Sn2SSe, sheet / HSE06@PBE / ionization energy 4.70 eV
ReNbS2Se2 in R3m, no. 160, +1% biaxial strain in the (0001) plane / PBE+D3(BJ) / V/N 18.9 Å³/atom
SnMg4SiO8 in F-43m, no. 216 / MACE-MPA-0+D3(BJ) (machine-learned potential) / V/N 10.6 Å³/atom
CoMn2Nb3Si3 in Amm2, no. 38 / GGA-PBE / net magnetization 0.25 μB per atom